First-principles data

Calculations on a C atom (bonded to 2 H, O and C) of gaseous butanol (BuOH) (isolated molecule) with r2SCAN on r2SCAN+rVV10 geometries yield a Bader effective charge of carbon in the ground state of 0.54 e and a Bader charge on C in the core-hole state, including the charge of the hole of -0.54 e. With r2SCAN on r2SCAN+rVV10 geometries, we obtain for a C atom (bonded to 3 H and C) of intact adsorbed EtSH on bare, unpassivated (001) surface of the C54 polymorph of TiSi2 (coverage 0.64 per nm²) (remark: the thin slab distorts; the surface is metastable, as it has a lower form) a Bader effective charge of carbon in the ground state of 0.01 e. Calculations on a C atom (bonded to 2 C and O) of intact adsorbed acetylacetone (enol) on clean Si(100)-p(2×2) surface with asymmetric dimers (coverage 0.85 per nm²) with r2SCAN on r2SCAN+rVV10 geometries (remark: at best metastable, as a reacted form is lower; less sure, as electrons probably drifted into a level that the hole pulls down) yield a Bader charge on C in the core-hole state, including the charge of the hole of -0.64 e and a number of electrons gained by the adsorbate on core-hole formation from Bader analysis, which overestimates the charge transfer of 0.28. Calculations on a C atom (bonded to N and 3 C; one of 2 alike) of gaseous bis(tert-butylimido)bis(dimethylamido)tungsten (W(NtBu)2(NMe2)2) (isolated molecule) with r2SCAN on r2SCAN+rVV10 geometries yield a Bader effective charge of carbon in the ground state of 0.46 e and a Bader charge on C in the core-hole state, including the charge of the hole of -0.64 e. With r2SCAN on r2SCAN+rVV10 geometries, we obtain for a C atom (in C10H18HfNO; bonded to H, O and 2 C) of the adsorbed product of the step O-Hf(C5H5)(NMe2)2* + iPrOH → O-Hf(C5H5)(NMe2)(OiPr)* + HNMe2 (earlier: HfCp(NMe2)3 binds at O-H and loses NMe2 as HNMe2) on α-cristobalite SiO2 (101) with silanol number α_OH = 4.9 nm⁻² (single silanols) (coverage 0.61 per nm²) (remark: the product may have lower forms) a Bader effective charge of carbon in the ground state of 0.54 e, a Bader charge on C in the core-hole state, including the charge of the hole of -0.55 e and a number of electrons gained by the adsorbate on core-hole formation from Bader analysis, which overestimates the charge transfer of 0.08. With r2SCAN on r2SCAN+rVV10 geometries, we obtain for a C atom (in C10H8Ru; bonded to H, 2 C and Ru; C-C 1.42 to 1.43 Å, C-Ru 2.18 Å; one of 4 alike) of reacted RuCp2 (split into C10H8Ru (on Ir) and 2 × H (on Ir)) on pristine iridium (111) substrate (coverage 0.98 per nm²) (remark: other products may be lower) a Bader effective charge of carbon in the ground state of -0.07 e. Calculations on a C atom (bonded to O and Ru) of intact adsorbed tricarbonyl(2,3-dimethylbutadiene)ruthenium on Mo(110)-(2×1) with 0.5 ML of O in threefold hollow sites (coverage 0.89 per nm²) with r2SCAN on r2SCAN+rVV10 geometries (remark: at best metastable, as a reacted form is lower) yield a Bader effective charge of carbon in the ground state of 1.06 e, a Bader charge on C in the core-hole state, including the charge of the hole of 0.41 e and a number of electrons gained by the adsorbate on core-hole formation from Bader analysis, which overestimates the charge transfer of 0.92. With r2SCAN on r2SCAN+rVV10 geometries, we obtain for a C atom (bonded to 3 H and Si; one of 6 alike) of intact adsorbed SiMe3(NHSiMe3) on bare, unpassivated (0001) surface of the α polymorph of Al2O3 (coverage 0.73 per nm²) a Bader effective charge of carbon in the ground state of -0.82 e, a Bader charge on C in the core-hole state, including the charge of the hole of -1.45 e, a number of electrons gained by the adsorbate on core-hole formation from Bader analysis, which overestimates the charge transfer of 0.09 and a highest minus lowest initial-state C 1s core-level shift (CLS) among like atoms of 0.58 eV. With r2SCAN on r2SCAN+rVV10 geometries, we obtain for a C atom (bonded to 3 H and Si; C-Si 1.86 Å; one of 2 alike) of intact adsorbed SiHMe3 on pristine ruthenium (0001) substrate (coverage 0.99 per nm²) (remark: at best metastable, as a reacted form is lower) a Bader effective charge of carbon in the ground state of -0.74 e, a Bader charge on C in the core-hole state, including the charge of the hole of -1.41 e, a number of electrons gained by the adsorbate on core-hole formation from Bader analysis, which overestimates the charge transfer of 0.29 and a highest minus lowest initial-state C 1s core-level shift (CLS) among like atoms of 0.09 eV. Calculations on C in an interstitial position in tetragonal TiAl (titanium monoaluminide) (P4/mmm) (most stable site, C next to 2 Al and 4 Ti) with r2SCAN meta-GGA (remark: run without spin, though r2SCAN would give the crystal moments) yield a q_Bader(C) of -2.64 e and a QTAIM atomic basin volume of C of 15.0 Å3. With r2SCAN on r2SCAN+rVV10 geometries, we obtain for a C atom (in C10H9Ru; bonded to 2 C and Ru, and to Ru of the surface) of reacted RuCp2 (split into C10H9Ru (on Al and Ru) and H (on Ru)) on bare, unpassivated (110) RuAl (coverage 1.00 per nm²) (remark: other products may be lower) a Bader effective charge of carbon in the ground state of -0.29 e, a Bader charge on C in the core-hole state, including the charge of the hole of -1.11 e and a number of electrons gained by the adsorbate on core-hole formation from Bader analysis, which overestimates the charge transfer of 0.90. Calculations on C migration by the interstitial mechanism in V (Im-3m) (at the highest saddle for diffusion in three dimensions, C next to 8 V) with r2SCAN meta-GGA (remark: run without spin, though r2SCAN would give the crystal moments) yield a q_Bader(C) of -1.76 e and a QTAIM atomic basin volume of C of 10.9 Å3. With r2SCAN on r2SCAN+rVV10 geometries, we obtain for a C atom (in C2H6N; bonded to 3 H and N; one of 2 alike) of the adsorbed product of the step SiMe3(NMe2) → SiMe3* + NMe2* on clean Ge(100)-p(2×2) surface with asymmetric dimers (coverage 0.78 per nm²) (remark: the product may have lower forms) a Bader effective charge of carbon in the ground state of 0.41 e, a Bader charge on C in the core-hole state, including the charge of the hole of -0.76 e, a number of electrons gained by the adsorbate on core-hole formation from Bader analysis, which overestimates the charge transfer of 0.18 and a highest minus lowest initial-state C 1s core-level shift (CLS) among like atoms of 0.10 eV. Calculations on a C atom (bonded to 3 H and P; one of 3 alike) of intact adsorbed PMe3 on pristine copper (111) substrate (coverage 1.14 per nm²) with r2SCAN on r2SCAN+rVV10 geometries (remark: the hole is probably overscreened in this small cell) yield a Bader charge on C in the core-hole state, including the charge of the hole of -1.37 e and a number of electrons gained by the adsorbate on core-hole formation from Bader analysis, which overestimates the charge transfer of 0.48. With r2SCAN meta-GGA, we obtain for Ge on Si's site in 4H-SiC (P63mc) (4H polytype, charge 0, on the Si site with 4 C at 1.89 to 1.90 Å, atom: C with 3 Si at 1.87 to 1.88 Å and 1 Ge at 1.96 Å, 2.0 Å from the defect) a ground-state partial charge on carbon from Bader analysis of -2.47 e and a defect-induced change in the Bader charge on carbon of 0.30 e. With r2SCAN on r2SCAN+rVV10 geometries, we obtain for a C atom (bonded to O and 2 C; one of 2 alike) of gaseous (hexafluoroacetylacetonato)(vinyltrimethylsilane)copper (Cu(hfac)(vtms)) (isolated molecule) a Bader effective charge of carbon in the ground state of 0.88 e and a Bader charge on C in the core-hole state, including the charge of the hole of -0.26 e.